Calculated properties

| Compound | Case | Method | Remark | net W loading per cycle at T = 200 °C [atoms/nm²] |
|---|---|---|---|---|
| thermal atomic layer deposition of W on W(110) from WBr₅ and Zn(C₂H₅)₂, with WBr₅ dosed first | doses: 10 Pa for 2 s then 100 Pa for 10 s, with 5 s purges | a mean-field microkinetic model on optB88-vdW//rev-vdW-DF2 (worse than guessing on published processes) | this model missed its lab check; no growth of W, with solid C favoured; that may be false, as this functional puts deposition too far uphill; the outcome rests on a by-product's vapour pressure, which is very unsure | 0.00 |